DFT results

When GaN (wurtzite), Ca content 16.7% and Si content 16.7% of cation sites ((0001) film at +2% biaxial strain, one quasi-random Ga32Ca8Si8N48 cell, single domain) is calculated with LDA (remark: not checked against measurements), the e33 is 1.24 C m⁻², the e31 is -0.27 C m⁻², the e15 is -0.20 C m⁻² and the e31,f is -0.73 C m⁻².